Calculated properties

[DFT (r2SCAN)] tetragonal Ga5CoNd (P4/mmm, No. 123): shear modulus = 60 GPa, E = 148 GPa
[hybrid DFT (HSE06)] KLiSO4 (Pna21): computed E_g (direct) = 7.35 eV
[DFT (r2SCAN)] (041)-oriented orthorhombic CuDy3O surface (Cmcm, No. 63): surface energy γ = 1.19 J/m²
[DFT (r2SCAN)] tetragonal AgCoTi4 (P4/mmm, No. 123): compression modulus = 130 GPa
[DFT (r2SCAN)] cubic Ir2Sc6O (Fm-3m, No. 225): largest local moment = 0.19 Bohr magnetons, magnetic polarization J = 0.00 T, absolute value of the spin polarization at E_F = 0.00 %, energetic preference for ferromagnetism over the lowest-lying alternative ordering = -14 meV per magnetic atom
[DFT (r2SCAN)] dolomite-type BaSnB2O6: V/N = 12.9 Å³ per atom
[r2SCAN+U] monoclinic TcNiDy2O6 (P21/c, No. 14) (remark: without scattering by spins): r2SCAN+U phonon thermal conductivity in the a direction at 300 K from Boltzmann transport theory = 5.02 W/(m K), r2SCAN+U phonon thermal conductivity in the b direction at 300 K from the Boltzmann transport equation = 5.39 W/(m K), r²SCAN+U Boltzmann transport lattice thermal conductivity κ_lat along [001] at 300 K = 4.70 W/(m K), r2SCAN+U Boltzmann-transport lattice thermal conductivity κ_l along the highest-κ direction at 300 K = 5.39 W/(m K), average κ_L at 300 K without isotope scattering (r2SCAN+U, phonon BTE) = 5.07 W/(m K)
[Boltzmann equation in PET-MAD, on a structure that the potential relaxed and DFT didn't] stannite GaZn2CuSe4, temperature: 300: MLIP-BTE fraction of phonon thermal conductivity arising from intermode tunneling at 300 K = 1.72 %, fraction of the scattering of heat-carrying phonons arising from four-phonon (4ph) processes at 300 K in a Boltzmann transport calculation with a machine learning interatomic potential (MLIP) = 15.0 %, mean free path above which phonons carry half of the heat at 300 K (Boltzmann transport, machine-learned potential) = 147.2 nm, a-axis lattice thermal conductivity at 300 K (BTE, machine-learned potential) = 8.01 W/(m K), κ_L along b at 300 K (BTE, MLIP) = 8.01 W/(m K), c-axis lattice thermal conductivity at 300 K from the Boltzmann transport equation with a machine-learned potential = 8.26 W/(m K)
[DFT (r2SCAN)] hexagonal GaY3N2 (P63/mmc, No. 194): V/N = 18.0 Å³ per atom
[G0W0@r2SCAN] rhombohedral In4Se3S (R3m, No. 160), start: r²SCAN, carriers: electrons: m_e* (G0W0, lightest direction) = 0.14 m_0, largest principal electron effective mass (G₀W₀) = 0.16 m_0, assured electron density-of-states effective mass (G0W0) = 0.15 m_0, n-type Fermi surface complexity factor N_v*K* from G0W0 = 1, assured n-type complexity factor calculated with G0W0 = 1
[r2SCAN+rVV10] orthorhombic Al2BaSe4 (Cccm, No. 66): compression modulus = 33 GPa
[DFT-PBEsol] rhombohedral Pd2Y3 (R-3, No. 148): electrical resistivity at 300 K = 212.0 μΩ-cm